Relaxed structures from a DFT study of Cr at the (10-11)[1-210] symmetric tilt grain boundary in hcp Ru

They can include metastable forms and reference structures, such as a clean host or a free molecule. Learned potentials proposed many of the starting structures, and made any amorphous part.

A slab (CrRu139, net moment 2.1 μB), relaxed in r2SCAN with the first 20 atoms held:
140
Lattice="6.7603 -4.8633 0 6.7603 4.8633 0 0 0 39.89" pbc="T T F"
Ru 7.432 -4.081 17.035
Ru 3.376 0.782 17.035
Ru 6.08 0.782 17.035
Ru 8.784 0.782 17.035
Ru 11.488 0.782 17.035
Ru 6.08 -2.662 18.92
Ru 8.784 -2.662 18.92
Ru 2.024 -0.418 18.92
Ru 4.728 -0.418 18.92
Ru 7.432 -0.418 18.92
Ru 10.136 -0.418 18.92
Ru 12.84 -0.418 18.92
Ru 4.728 2.201 18.92
Ru 7.432 2.201 18.92
Ru 10.136 2.201 18.92
Ru 7.432 -4.086 20.806
Ru 3.376 0.777 20.806
Ru 6.08 0.777 20.806
Ru 8.784 0.777 20.806
Ru 11.488 0.777 20.806
Ru 2.024 -0.717 6.503
Ru 4.728 -0.717 6.503
Ru 7.432 -0.717 6.503
Ru 10.136 -0.717 6.503
Ru 6.08 4.147 6.503
Ru 4.727 -3.374 6.782
Ru 7.431 -3.374 6.783
Ru 3.375 1.489 6.782
Ru 6.079 1.489 6.782
Ru 8.783 1.489 6.782
Ru 3.375 -1.839 8.439
Ru 6.079 -1.839 8.439
Ru 8.783 -1.839 8.439
Ru 4.727 3.024 8.439
Ru 7.431 3.024 8.439
Ru 2.022 0.398 8.764
Ru 4.726 0.398 8.764
Ru 7.43 0.398 8.764
Ru 10.134 0.398 8.764
Ru 12.838 0.398 8.764
Ru 4.727 -2.984 10.515
Ru 7.431 -2.984 10.515
Ru 3.375 1.879 10.515
Ru 6.079 1.879 10.515
Ru 8.783 1.88 10.515
Ru 3.376 -0.74 10.854
Ru 6.08 -0.74 10.854
Ru 8.784 -0.74 10.854
Ru 11.488 -0.74 10.854
Ru 7.432 4.123 10.854
Ru 6.08 -4.108 12.552
Ru 2.023 0.756 12.552
Ru 4.728 0.755 12.552
Ru 7.432 0.756 12.553
Ru 10.136 0.756 12.552
Ru 4.727 -1.864 12.903
Ru 7.432 -1.864 12.903
Ru 10.136 -1.864 12.903
Ru 6.079 2.999 12.903
Ru 8.783 2.999 12.903
Ru 0.671 -0.38 14.626
Ru 3.375 -0.38 14.626
Ru 6.08 -0.38 14.626
Ru 8.784 -0.38 14.626
Ru 11.488 -0.38 14.626
Ru 6.08 -2.996 14.941
Ru 8.784 -2.996 14.941
Ru 4.728 1.867 14.941
Ru 7.432 1.867 14.941
Ru 10.136 1.867 14.941
Ru 4.727 -1.507 16.642
Ru 7.431 -1.507 16.642
Ru 10.136 -1.507 16.642
Ru 6.079 3.356 16.642
Ru 8.783 3.356 16.642
Ru 4.727 -1.509 21.198
Ru 7.432 -1.508 21.198
Ru 10.136 -1.509 21.198
Ru 6.079 3.354 21.197
Ru 8.784 3.354 21.197
Ru 6.08 -2.999 22.896
Ru 8.785 -2.999 22.896
Ru 4.728 1.864 22.897
Ru 7.432 1.864 22.897
Ru 10.136 1.864 22.897
Ru 0.672 -0.382 23.219
Ru 3.376 -0.383 23.218
Ru 6.08 -0.382 23.217
Ru 8.784 -0.382 23.217
Ru 11.488 -0.383 23.218
Ru 4.729 -1.869 24.94
Ru 7.432 -1.87 24.939
Ru 10.135 -1.869 24.94
Ru 6.08 2.994 24.939
Ru 8.784 2.994 24.939
Ru 6.08 -4.113 25.282
Ru 2.023 0.75 25.282
Ru 4.728 0.752 25.285
Ru 7.431 0.751 25.284
Ru 10.135 0.752 25.285
Ru 3.376 -0.742 26.991
Ru 6.079 -0.741 26.991
Ru 8.785 -0.741 26.991
Ru 11.488 -0.742 26.992
Ru 7.432 4.124 26.99
Ru 4.726 -2.987 27.337
Ru 7.432 -2.989 27.338
Ru 3.377 1.876 27.337
Ru 6.081 1.877 27.334
Ru 8.783 1.877 27.334
Ru 2.025 0.385 29.039
Ru 4.73 0.376 29.039
Ru 7.432 0.381 29.041
Ru 10.135 0.376 29.039
Ru 12.839 0.385 29.039
Ru 3.372 -1.861 29.384
Ru 6.081 -1.862 29.381
Ru 8.781 -1.862 29.381
Ru 4.731 3.002 29.385
Ru 7.431 3.003 29.385
Ru 4.733 -3.345 31.129
Ru 7.431 -3.343 31.131
Ru 3.367 1.518 31.129
Ru 6.079 1.513 31.127
Ru 8.783 1.513 31.127
Ru 2.031 -0.722 31.438
Ru 6.072 4.141 31.438
Ru 4.727 -0.718 31.45
Ru 7.431 -0.729 31.453
Ru 10.136 -0.718 31.451
Ru 3.358 -2.228 33.107
Ru 6.079 -2.248 33.107
Ru 8.784 -2.249 33.108
Ru 4.744 2.635 33.107
Ru 7.432 2.576 33.106
Ru 3.398 0.409 33.391
Ru 6.071 0.399 33.39
Ru 8.793 0.399 33.389
Ru 11.466 0.409 33.39
Cr 0.671 0.351 33.508
